Computed values

Formula  Space group  Case  Theory  Remark  Result
HfTaGe  No. 129  (001) surface, 22.2 Å film  HSE  -  density of states within about 0.2 eV of the Fermi energy 0.562 states/eV per atom
Ba2O  P4/nmm  (100) surface, 7.6 Å film  HSE  doubtful: it includes the strain energy of another functional's geometry  γ<sub>surf</sub> 0.3 J m-2